First-principles data

Calculations on the [11-2]-oriented open step edge on the (111) face of Co (space group Fm-3m) (vicinal model: unreconstructed (132), single-height steps, terrace width = 4.9 Å) with GGA-PBEsol yield a step relaxation energy per period (unrelaxed minus relaxed) of 70 meV, a number of extra broken bonds per step period relative to the terraces (2.94 Å cutoff) of 4, a unit cell length along the step edge of 4.24 Å and a step height h of 2.00 Å.
Calculations on the step along [-111] on the (211) surface of W (space group Im-3m) (unreconstructed, one layer high, from the vicinal (523) surface with terraces 11.2 Å wide) with GGA-PBEsol yield a step relaxation energy per period (unrelaxed minus relaxed) of -81 meV, a number of extra broken bonds per step period relative to the terraces (3.28 Å cutoff) of 0.00, a unit cell length along the step edge of 2.73 Å and a step height h of 1.29 Å.